DFT results

LDA run on In5AlAs3Sb3 (No. 38), Al_Sb[0] (6-fold site), supercell of 24 atoms finished: DOS near EF (about ±0.4 eV) = 0.404 states/eV per atom
PBEsol run on AuCu2InSn4 (No. 164), Pd_Cu, 1 of 8 replaced finished: energy of substitution = -1.11 eV